{"compound": "GeSiO4", "space_group": "Pc", "system": "(010) surface, 14.1 Å film", "method": "GGA-PBE", "electron affinity (EA) [eV]": 5.13}
{"compound": "β-gallium(II) sulfide", "space_group": "P6_3/mmc", "system": "atomically thin sheet, 3 layers", "method": "PBE+D3(BJ)", "electron affinity (EA) [eV]": 3.94}
{"compound": "MgCd4ZnSe6", "space_group": "Cm", "system": "neutral magnesium interstitial (Mg_{i}), 36-atom cell", "method": "r2SCAN meta-GGA", "largest displacement magnitude among host-lattice atoms [Å]": 3.186}
{"compound": "Zr8S8Te3Se5", "system": "atomically thin sheet", "method": "GGA-PBE", "E_vac − E_VBM [eV]": 5.12}
{"compound": "ScAl5N6", "space_group": "R3", "system": "neutral aluminum vacancy defect (Vac_{Al}) (site 2 of 3), 24-atom cell, from the pure elements", "method": "PET-OMat-S (machine-learned potential)", "E_f [eV]": 9.02}
{"compound": "ferrous chloride (FeCl2)", "space_group": "R-3m", "system": "atomically thin sheet, 2 layers", "method": "DFT-LDA", "work function [eV]": 5.35}
{"compound": "indium antimonide (InSb)", "system": "(110) face, 18.8 Å film", "method": "GGA-PBE", "mean distance to the closest neighbouring atom [Å]": 2.863, "film thickness t from the outermost nuclear positions [Å]": 17.00, "smallest interatomic separation [Å]": 2.845}
{"compound": "Ba2CaPbZr4O12", "space_group": "I4/mmm", "method": "WC", "remark": "doubtful: it includes the strain energy of another functional's geometry", "mixing energy relative to BaPbZr2O6 and BaCaZr2O6 in the P4/mmm structure [meV atom⁻¹]": 0.745}
{"compound": "Ta3NbN4O4", "space_group": "Cm", "system": "carbon-for-nitrogen substitution (C_{N}) (next to 1 Nb and 1 Ta), 25% C", "method": "r2SCAN meta-GGA", "cell spin magnetic moment [μ_B]": 1, "largest single-site spin moment (m_max) [μ_B]": 0.369}
{"compound": "Al5P3Sb2", "space_group": "Cm", "method": "MS2", "remark": "doubtful: it includes the strain energy of another functional's geometry", "formation energy per atom [eV/atom]": -0.50}
{"compound": "2H delafossite silver cobalt oxide", "system": "(11-20) face, 4.3 Å film", "method": "GGA-PBEsol", "surface energy [J/m^2]": 1.60}
{"compound": "B2 cesium chloride", "system": "neutral cesium vacancy defect (Vac_{Cs}), 32-atom cell", "method": "r2SCAN meta-GGA", "average displacement of first-nearest-neighbor atoms away from the defect site [Å]": 0.121, "largest displacement magnitude among host-lattice atoms [Å]": 0.227}